Computed values

A phosphorus dopant on a sulfur site (PS) in LiAgMgGaAlS5 (P2_1, #4) was studied in the study of a defect (r2SCAN, against HSE06's band edges, with one trapped carrier's self-interaction removed), where its defect formation energy at mid-gap under the most favorable growth conditions equals 1.62 eV. SrNi2In2 (C2/m) was studied in DFT-r2SCAN, where its cell volume per atom equals 21.4 Å³/atom. Ba3LaRu2Ta2O12 (Pn-3m) was studied in DFT-r2SCAN, where its energy gain of the most stable spin configuration, collinear or otherwise, over ferromagnetic alignment equals 0.0 meV per magnetic atom. Within G₀W₀@r2SCAN (with r2SCAN's spin-orbit coupling added), beta-PbO (Pbcm, #57) is found to have a theoretical G0W0+SOC direct band gap of 3.42 eV and a theoretical energy of the minimum direct gap above Eg in G₀W₀ with SO coupling of 0.33 eV. Within DFT-r2SCAN, BaBiO2(NO3) (Cm, #8) is found to have a total magnetic moment per atom of 0.00 μB per atom. Within r2SCAN+rVV10, WRe3ON7H4 (Pm, #6) (spin-restricted) is found to have a cell volume per atom of 9.0 Å³/atom. The (10-12) surface of W2Te3Se (P3m1) was studied in r2SCAN+rVV10 (remark: perhaps lowered by a distortion), where its specific surface energy equals 0.86 J/m2. Ag4MgAl3O8 (R-3m, #166) was studied in DFT-r2SCAN, where its mass density equals 6.16 g/cc, its decomposition energy ΔEd (compound minus competing phases) equals 23 meV per atom, its crystal binding energy relative to isolated atoms equals 4.92 eV/atom and its density of states at the Fermi level equals 0.27 per eV per atom. Within DFT-r2SCAN, NiTi11O24 (C2/m, #12) is found to have a compression modulus of 192 GPa. Within DFT-r2SCAN, hydrogen at an interstitial site (H_i) in Y6Ni2Sn (Immm, #71) is found to have an Eb of one added H atom of 0.77 eV, a ΔV on adding one H atom of -1.4 Å³ and a net spin moment change of the simulation cell after inserting one hydrogen atom of -0.45 μ_B. Ag8BeV7F48 (C2/m, #12) was studied in DFT-HSE06, where its theoretical band gap equals 0.00 eV. Co2Ga2GeSb(11-23) (R3m, #160) (spin-restricted) was studied in DFT-PBEsol, where its specific surface energy equals 1.02 J/m2.